{"compound": "Al(C2H5)3F* on γ-TiAl(110) with Al termination", "method": "rev-vdW-DF2", "net charge of the adsorbed species by Bader analysis [e]": -0.99, "ΔΦ_ads at an area of 1.37 nm² per adsorbate [eV]": 0.33, "maximum harmonic vibrational wavenumber of the adsorbate [cm⁻¹]": 3000}
{"compound": "SiH2CH3 adsorbed on Si-terminated MnP-type RhSi(011) (axes b < a < c)", "method": "rev-vdW-DF2", "net charge of the adsorbed species by Bader analysis [e]": 0.27, "ΔΦ_ads at an area of 1.58 nm² per adsorbate [eV]": -0.23, "maximum harmonic vibrational wavenumber of the adsorbate [cm⁻¹]": 3013}
{"compound": "adsorption system SiHOC(CH3)(CHC(CH3)(O)) on ruthenium (0001)", "method": "rev-vdW-DF2", "net charge of the adsorbed species by Bader analysis [e]": -0.37, "ΔΦ_ads at an area of 1.02 nm² per adsorbate [eV]": -0.73, "maximum harmonic vibrational wavenumber of the adsorbate [cm⁻¹]": 3041}
{"compound": "Al(N(CH3)3) adsorbed on Ni(111)", "method": "rev-vdW-DF2", "net charge of the adsorbed species by Bader analysis [e]": 1.59, "ΔΦ_ads at an area of 0.85 nm² per adsorbate [eV]": -2.69, "maximum harmonic vibrational wavenumber of the adsorbate [cm⁻¹]": 3036}
{"compound": "octafluorocyclobutane adsorbed on bare CoSi2(111), ending in a Si-Co-Si trilayer", "system": "coverage 0.91 per nm², intact", "method": "r2SCAN+rVV10", "net charge of the adsorbed species by Bader partitioning [e]": -0.06, "adsorption-induced work function change [eV]": -0.09}
{"compound": "MoCpCl adsorbed on Mo(110)", "method": "rev-vdW-DF2", "net charge of the adsorbed species by Bader analysis [e]": -1.47, "ΔΦ_ads at an area of 1.12 nm² per adsorbate [eV]": -0.63, "maximum harmonic vibrational wavenumber of the adsorbate [cm⁻¹]": 3069}
{"compound": "adsorbed SOCl2 on clean Pnma NiSi(010), with b the shortest cell edge", "system": "associative (non-dissociative) adsorption at 0.89 nm⁻²", "method": "r2SCAN+rVV10", "remark": "the thin slab distorts; the surface is metastable, as it has a lower form; at best metastable, as a reacted form is lower in r2SCAN+rVV10", "net charge of the adsorbed species by Bader partitioning [e]": -1.39, "adsorption-induced work function change [eV]": 0.14}
{"compound": "H2 on unpassivated C54-TiSi2(001)", "system": "associative (non-dissociative) adsorption at 0.64 nm⁻²", "method": "r2SCAN+rVV10", "remark": "the thin slab distorts; the surface is metastable, as it has a lower form", "net charge of the adsorbed species by Bader partitioning [e]": -0.09, "adsorption-induced work function change [eV]": -0.07}
{"compound": "Si2H6 adsorbed on Si-terminated tetragonal MoSi2(112) precovered with 12.1 O per nm²", "system": "1.24 nm² cell", "method": "rev-vdW-DF2", "remark": "the surface itself rearranges; the layer has a lower arrangement that the search missed; may include a further rebuilding of the surface", "net charge of the adsorbed species by Bader analysis [e]": 0.07, "work function change upon adsorption, ΔΦ [eV]": -0.67, "maximum harmonic vibrational wavenumber of the adsorbate [cm⁻¹]": 2192}
{"compound": "TiBr4 adsorbed on α-quartz SiO2(0001) with 9.7 × 10¹⁴ geminal silanols per cm²", "system": "associative (non-dissociative) adsorption at 0.70 nm⁻²", "method": "r2SCAN+rVV10", "net charge of the adsorbed species by Bader partitioning [e]": 0.01, "VL shift upon adsorption [eV]": 0.30}
{"compound": "SiI4 adsorbate on a bare silicon (100) substrate, p(2×2) buckled-dimer surface", "system": "associative (non-dissociative) adsorption at 0.85 nm⁻²", "method": "r2SCAN+rVV10", "remark": "at best metastable, as a reacted form is lower in r2SCAN+rVV10", "net charge of the adsorbed species by Bader partitioning [e]": -0.01, "VL shift upon adsorption [eV]": -0.59}
{"compound": "PhSH adsorbed on diamond(100)-(2×1), with one H on each dimer atom", "system": "coverage 0.99 per nm², intact", "method": "r2SCAN+rVV10", "net charge of the adsorbed species by Bader partitioning [e]": 0.01, "VL shift upon adsorption [eV]": 0.01}
{"compound": "SiHCl2 on the Si-terminated PtSi(011) surface (axes b < a < c)", "method": "rev-vdW-DF2", "net charge of the adsorbed species by Bader analysis [e]": -0.07, "ΔΦ_ads at an area of 1.58 nm² per adsorbate [eV]": 0.09, "maximum harmonic vibrational wavenumber of the adsorbate [cm⁻¹]": 2158}
{"compound": "Al(Me-amd)Cl adsorbed on Al/Ni-terminated NiAl(110)", "system": "Me-amd: N,N'-dimethylacetamidinate", "method": "rev-vdW-DF2", "net charge of the adsorbed species by Bader analysis [e]": 0.39, "ΔΦ_ads at an area of 0.94 nm² per adsorbate [eV]": -0.98, "maximum harmonic vibrational wavenumber of the adsorbate [cm⁻¹]": 3053}
{"compound": "CH3N(ads) on TaSi2(10-12) with Si termination", "method": "rev-vdW-DF2", "net charge of the adsorbed species by Bader analysis [e]": -1.27, "ΔΦ_ads at an area of 1.53 nm² per adsorbate [eV]": -0.20, "maximum harmonic vibrational wavenumber of the adsorbate [cm⁻¹]": 2986}
{"compound": "SiMe3F adsorbed on amorphous Al2O3 with 7.2 OH per nm²", "system": "associative (non-dissociative) adsorption at 0.90 nm⁻²", "method": "r2SCAN+rVV10", "remark": "one small patch, and a learned potential made the glass; the surface is metastable, as it has a lower form", "net charge of the adsorbed species by Bader partitioning [e]": -0.02, "VL shift upon adsorption [eV]": -0.74}
{"compound": "Rh(C2H4)(CO)2 adsorbed on Al/Rh-terminated RhAl(110)", "method": "rev-vdW-DF2", "net charge of the adsorbed species by Bader analysis [e]": -0.96, "ΔΦ_ads at an area of 1.01 nm² per adsorbate [eV]": -0.06, "maximum harmonic vibrational wavenumber of the adsorbate [cm⁻¹]": 3154}
{"compound": "CH2NC adsorbed on Sc/Si-terminated ScSi(010) (axes c < a < b)", "method": "rev-vdW-DF2", "net charge of the adsorbed species by Bader analysis [e]": -2.16, "ΔΦ_ads at an area of 1.16 nm² per adsorbate [eV]": 0.34, "maximum harmonic vibrational wavenumber of the adsorbate [cm⁻¹]": 3095}
{"compound": "EtSH adsorbed on GaN(0001), with OH on three in four of the top Ga atoms and H2O on the rest", "system": "coverage 0.95 per nm², intact", "method": "r2SCAN+rVV10", "remark": "the slab has an unscreened polarization field; the surface is metastable, as it has a lower form", "net charge of the adsorbed species by Bader partitioning [e]": 0.03, "VL shift upon adsorption [eV]": 0.05}
{"compound": "clean TiN(100) with adsorbed TiI4", "system": "associative (non-dissociative) adsorption at 0.86 nm⁻²", "method": "r2SCAN+rVV10", "net charge of the adsorbed species by Bader partitioning [e]": -0.90, "adsorption-induced work function change [eV]": 1.59, "modulus of the adsorbate's Hirshfeld-projected spin magnetic moment [μB]": 0.93}
{"compound": "Ta(NMe2)5 adsorbed on 4H-SiC(0001), with one H on each top Si atom", "system": "associative (non-dissociative) adsorption at 1.02 nm⁻²", "method": "r2SCAN+rVV10", "net charge of the adsorbed species by Bader partitioning [e]": -0.02, "VL shift upon adsorption [eV]": -0.31}
{"compound": "CH3CHCH(ads) on RuAl(100) with Al termination", "method": "rev-vdW-DF2", "net charge of the adsorbed species by Bader analysis [e]": -0.82, "ΔΦ_ads at an area of 1.07 nm² per adsorbate [eV]": 0.24, "maximum harmonic vibrational wavenumber of the adsorbate [cm⁻¹]": 3009}
{"compound": "atomic N adsorbed on hydroxylated hexagonal La2O3(0001), with 10.0 OH per nm²", "system": "adsorbate loading of 0.83 per nm²", "method": "r2SCAN+rVV10", "remark": "one of several forms of this termination; the surface is metastable, as it has a lower form; a bond of the surface opens", "net charge of the adsorbed species by Bader partitioning [e]": -0.57, "VL shift upon adsorption [eV]": -0.15, "modulus of the adsorbate's Hirshfeld-projected spin magnetic moment [μB]": 0.55}
{"compound": "SiMe4 adsorbed on hydroxylated rutile SnO2(110), with 4.7 terminal OH and 4.7 bridging OH per nm²", "system": "associative (non-dissociative) adsorption at 0.78 nm⁻²", "method": "r2SCAN+rVV10", "net charge of the adsorbed species by Bader partitioning [e]": 0.02, "VL shift upon adsorption [eV]": -0.07}
{"compound": "CO on (2×1) Si0.5Ge0.5(100) with the dimer dangling bonds saturated by chlorine, one Cl per dimer atom", "system": "associative (non-dissociative) adsorption at 0.82 nm⁻²", "method": "r2SCAN+rVV10", "remark": "one random arrangement of the alloy", "net charge of the adsorbed species by Bader partitioning [e]": 0.00, "VL shift upon adsorption [eV]": -0.01}
{"compound": "SiCl4 adsorbed on InP(100)-(2×2), ending in P dimers with one H each", "system": "associative (non-dissociative) adsorption at 0.72 nm⁻²", "method": "r2SCAN+rVV10", "remark": "at best metastable, as a reacted form is lower in r2SCAN+rVV10", "net charge of the adsorbed species by Bader partitioning [e]": -0.03, "VL shift upon adsorption [eV]": -0.17}
{"compound": "Mo(NH2)(PF3)5 on Mo/N-terminated β-Mo2N(001)", "method": "rev-vdW-DF2", "net charge of the adsorbed species by Bader analysis [e]": -0.83, "ΔΦ_ads at an area of 1.62 nm² per adsorbate [eV]": 0.49, "maximum harmonic vibrational wavenumber of the adsorbate [cm⁻¹]": 3363}
{"compound": "acetone adsorbed on a free monolayer of MoS2", "system": "associative (non-dissociative) adsorption at 0.72 nm⁻²", "method": "r2SCAN+rVV10", "net charge of the adsorbed species by Bader partitioning [e]": -0.01, "VL shift upon adsorption [eV]": -0.27}
{"compound": "CHCHCHC_ads on iridium (211)", "method": "rev-vdW-DF2", "net charge of the adsorbed species by Bader analysis [e]": -0.51, "ΔΦ_ads at an area of 1.09 nm² per adsorbate [eV]": -0.57, "maximum harmonic vibrational wavenumber of the adsorbate [cm⁻¹]": 3042}
{"compound": "pyridine adsorbed on hydroxylated β-Ga2O3(010), with 5.8 terminal OH and 5.8 bridging OH per nm²", "system": "associative (non-dissociative) adsorption at 0.73 nm⁻²", "method": "r2SCAN+rVV10", "net charge of the adsorbed species by Bader partitioning [e]": 0.11, "VL shift upon adsorption [eV]": -0.73}
{"compound": "HfCl4 adsorbed on fluorinated rutile TiO2(110) with 5.2 terminal and 5.2 bridging F per nm²", "system": "associative (non-dissociative) adsorption at 0.87 nm⁻²", "method": "r2SCAN+rVV10", "remark": "the surface is metastable, as it has a lower form", "net charge of the adsorbed species by Bader partitioning [e]": 0.22, "VL shift upon adsorption [eV]": 0.70}
{"compound": "BuNH2 adsorbed on bare W(110)", "system": "associative (non-dissociative) adsorption at 0.88 nm⁻²", "method": "r2SCAN+rVV10", "net charge of the adsorbed species by Bader partitioning [e]": 0.01, "adsorption-induced work function change [eV]": -1.14}